Compound; Space group; Case; Theory; Result
BiTl; P21/m; spin-orbit: if heavy; Eliashberg theory (on r²SCAN's linear response, with PBEsol's spin-orbit correction); "superconducting transition temperature from isotropic Eliashberg theory 5.3 K; T_c (anisotropic Eliashberg, r2SCAN, any SOC correction included) 5.5 K; electron-phonon mass enhancement parameter λ 1.93; Allen-Dynes logarithmic average frequency ω_ln (r2SCAN, any SOC correction included) 3.1 meV; linear specific heat coefficient γ_el (r2SCAN, incl. any SOC correction) 5.75 mJ/(mol K²); clean-limit λ_L (r2SCAN, SOC-corrected where applicable) 90 nm"
TlSe-type InTlS2; I4/mcm; -; r2SCAN; E_form -0.68 eV atom⁻¹
In2SbP; I-42d; -; r²SCAN+rVV10; total magnetic moment per atom 0.00 Bohr magnetons per atom
SnZnAsP; I212121; -; r2SCAN; E_form -0.26 eV atom⁻¹
TaTi3HfN5; Cm; -; r2SCAN; total magnetic moment per atom 0.00 Bohr magnetons per atom
SF7B (111) surface; P23; -; r²SCAN+rVV10; surface energy per unit area 0.10 J m⁻²
MgCu7Ge8O24; P2/m; -; PBEsol; bulk modulus 31 GPa
SnGeSiO6; P312; -; r2SCAN; E_form -2.17 eV atom⁻¹
Sc4Nb5C4N5; P-3m1; -; r2SCAN; "ρ 6.27 g/cm3; E_coh 7.11 eV atom⁻¹; DOS at E_F 0.246 per eV per atom"
Re3H; P-31m; -; r²SCAN, with independent particles; "thin-film extinction coefficient (k) at λ = 365 nm 3.46; Re(ñ) of the film at 365 nm 4.28"
InLaTe (001) surface; P4/nmm; -; r²SCAN+rVV10; surface energy per unit area 0.55 J m⁻²
Al2AcLaO6 (110) surface; P4/mmm; -; r2SCAN; surface energy per unit area 1.57 J m⁻²